At the r2SCAN + Boltzmann transport with a constant relaxation time level, YPtGe2 (Immm) (r2SCAN-relaxed structure, a < b < c) (remark: this method missed its lab check on Hall coefficients for a constant mean free path; so anisotropic that a polycrystal's value can lie far from the mean) shows an ordinary Hall coefficient for B ∥ a and ωcτ ≪ 1 at 295 K (RH < 0 for electrons) of 8.61 ×10⁻¹⁰ m³/C, an ordinary low-field Hall coefficient RH for B ∥ b at 295 K (negative for electrons) of 3.30 ×10⁻¹⁰ m³/C, a low-field ordinary RH (295 K, H ∥ c) of 7.65 ×10⁻¹⁰ m³/C and an ordinary Hall effect (OHE) coefficient averaged over orientations at 295 K (weak field, negative for electrons) of 6.52 ×10⁻¹⁰ m³/C.

According to r2SCAN + Boltzmann transport with a constant mean free path, Li2Sn5 (P4/mbm) (structure optimized with r2SCAN) (remark: this method missed its lab check; a component's sign depends on the scattering that is assumed; the bands' parts of the mean Hall coefficient nearly cancel, so unequal scattering could change even its sign) has an ordinary Hall coefficient for B ∥ a and ωcτ ≪ 1 at 295 K (RH < 0 for electrons) of 0.289 ×10⁻¹⁰ m³/C, a low-field ordinary RH (295 K, H ∥ c) of -0.141 ×10⁻¹⁰ m³/C and an ordinary Hall effect (OHE) coefficient averaged over orientations at 295 K (weak field, negative for electrons) of 0.146 ×10⁻¹⁰ m³/C.